DFT results

With PBE0-D3(BJ)//ωB97X-D3(BJ), we obtain for the vapor-phase conversion of InCl3 and SiH2I2 into InCl2I and SiH2ClI by exchange of ligands (remark: not checked against measurements) a reaction enthalpy at 298 K of -42.6 kJ/mol.

With r2SCAN-D4//ωB97X-D3(BJ), we obtain for the gas-phase reaction Al(C2H5)2I + HI → Al(C2H5)I2 + C2H6 a reaction enthalpy at 298 K of -156.3 kJ/mol.